formula  space group  theory  remark  mixing enthalpy with respect to P4/mmm Ga2PN and P4/mmm Al2PN [meV atom⁻¹]
tetragonal ordered Al1.5Ga0.5PN  I4/mmm  LDA (VWN)  doubtful: it includes the strain energy of another functional's geometry  -13.05
tetragonal ordered Al0.5Ga1.5PN  I4/mmm  PET-OMAD-S (machine-learned potential)  doubtful: the cell and its end members may not have kept one structure  -3.446